With GGA-PBEsol, we obtain for monoclinic (P21/c) HfO2 with Mg on 3.12% of the cation sites and compensating vacancies on 1.56% of the O sites (clamped to the polar phase's (001) plane at +2% biaxial strain, in its own lowest orientation, one quasi-random Hf31MgO63 cell) (remark: not checked against measurements) a computed energy band gap (counting any defect levels) of 3.98 eV.